Calculations on gaseous NbO(OH)2 (name: dihydroxooxoniobium) with binary-encounter-Bethe (BEB) theory on Hartree-Fock orbitals with an ωB97M-V threshold (remark: not checked against measurements; Hartree-Fock's electronic state may differ from DFT's) yield an electron-impact ionisation rate coefficient for Maxwellian electrons at kT = 2 eV of 2.5e-16 m³/s, an electron-impact ionisation rate coefficient for Maxwellian electrons at kT = 3 eV of 1.7e-15 m³/s, an electron-impact ionisation rate coefficient for Maxwellian electrons at kT = 5 eV of 1e-14 m³/s and an electron-impact ionisation rate coefficient for Maxwellian electrons at kT = 10 eV of 5.5e-14 m³/s. Calculations on gaseous InMe2(dmae) (name: (2-dimethylaminoethoxo)dimethylindium) with binary-encounter-Bethe (BEB) theory on Hartree-Fock orbitals with an ωB97M-V threshold (remark: not checked against measurements) yield an electron-impact ionisation rate coefficient for Maxwellian electrons at kT = 2 eV of 6e-16 m³/s, an electron-impact ionisation rate coefficient for Maxwellian electrons at kT = 3 eV of 4.4e-15 m³/s, an electron-impact ionisation rate coefficient for Maxwellian electrons at kT = 5 eV of 2.8e-14 m³/s and an electron-impact ionisation rate coefficient for Maxwellian electrons at kT = 10 eV of 1.5e-13 m³/s. Calculations on gaseous PdH(acac) (name: (acetylacetonato)hydridopalladium) with binary-encounter-Bethe (BEB) theory on Hartree-Fock orbitals with an ωB97M-V threshold (remark: not checked against measurements; Hartree-Fock's electronic state may differ from DFT's) yield an electron-impact ionisation rate coefficient for Maxwellian electrons at kT = 2 eV of 4.5e-16 m³/s, an electron-impact ionisation rate coefficient for Maxwellian electrons at kT = 3 eV of 3.4e-15 m³/s, an electron-impact ionisation rate coefficient for Maxwellian electrons at kT = 5 eV of 2.2e-14 m³/s and an electron-impact ionisation rate coefficient for Maxwellian electrons at kT = 10 eV of 1.2e-13 m³/s. Calculations on gaseous Cu(CO)3 (name: tricarbonylcopper) with binary-encounter-Bethe (BEB) theory on Hartree-Fock orbitals with an ωB97M-V threshold (remark: not checked against measurements; Hartree-Fock's electronic state may differ from DFT's) yield an electron-impact ionisation rate coefficient for Maxwellian electrons at kT = 2 eV of 1e-15 m³/s, an electron-impact ionisation rate coefficient for Maxwellian electrons at kT = 3 eV of 3.9e-15 m³/s, an electron-impact ionisation rate coefficient for Maxwellian electrons at kT = 5 eV of 1.5e-14 m³/s and an electron-impact ionisation rate coefficient for Maxwellian electrons at kT = 10 eV of 6.3e-14 m³/s.